Computed values

mBEEF gives K₂Li₂TiS₄ (#1) an onset energy of strong light absorption (abs. coeff. 10/μm) of 2.838 eV, a reflectance R at λ = 589 nm of 15.98 %, a refractive index at 589 nm of 2.320, a k at 589 nm of 0.151, a refractive index at 193 nm of 1.917 and a k at 193 nm of 0.928.

DFT-LDA gives HfZrVTe₆ (#146) a magnetization M of 0.16 Bohr magnetons per atom.

r2SCAN+rVV10 predicts that CoS₂Cl₂ (#12) has a hole conductivity effective mass (directional harmonic mean) of 1.017 m0.

GGA-PBEsol predicts that a Cs₂VOF₅(100) slab (#107) (slab thickness = 6.2 Å) has a calculated bandgap of 3.04 eV.

PET-OMat-S (machine-learned potential) predicts that Ta₈VCrC₈ (#83) has a heat of formation of -0.58 eV/atom.

PBEsol+D3(BJ) predicts that a Ca₂NF(001) slab (#227) (slab thickness = 12.3 Å) has an electron affinity of 0.49 eV.

GGA-PBEsol predicts that a NaICl₂(11-20) slab (#194) (slab thickness = 10.9 Å) has a calculated bandgap of 1.51 eV.

GGA-PBEsol gives a (110) film of Y2RuCo (about 7 Å thick, with Cu for the outermost Co) an E_vac − EF of 3.72 eV.

HLE17 gives a FeAl₃(001) slab (#136) (slab thickness = 15.7 Å) an electron affinity of 4.48 eV.

WC predicts that CoSn₄ (#68) (remark: doubtful) has a density of states within about 0.4 eV of the Fermi energy of 0.531 states/eV per atom.

HSE12+SOC predicts that an InAlTe₃(010) slab (#14) (slab thickness = 12.2 Å) has an electron affinity of 4.36 eV.

r²SCAN predicts that Ru₄CoIr₇ (#5) (remark: doubtful: a missing or small moment may come from starting with too little spin, or none) has a heat of formation of 0.01 eV/atom.

rMS-RPBEl predicts that GaBAl6N4As4 (P1) (remark: doubtful: it includes the strain energy of another functional's geometry) has a mixing energy relative to GaAl₃N₂As₂ and BAl₃N₂As₂ in the Cm structure of -1.249 meV/atom.

r2SCAN+SOC gives Pb₂Cd₂S₃Te (#8) a calculated minimum direct band gap of 1.011 eV.

DFT-LDA gives InSbS (#12) an incompressibility of 21 GPa.

r2SCAN+rVV10 predicts that the neutral carbon interstitial (Cᵢ) in Ca₂Cu₄ZnGe₃ (#115) (supercell of 30 atoms) has a density of states within about 0.4 eV of the Fermi energy of 0.347 states/eV per atom.